First-principles data

| Compound | Symmetry | Method | DOS near E_F (about ±0.2 eV) [states/eV per atom] | Average v_F [10⁵ m/s] | G_H [GPa] | Aggregate Young's modulus Y (VRH) [GPa] | Elastic stiffness c11 [GPa] | Elastic stiffness c12 [GPa] |
|---|---|---|---|---|---|---|---|---|
| CaLi | Pm-3m | GGA-PBEsol | 0.983 | 5.013 | 9.60 | 24.23 | 25.66 | 12.69 |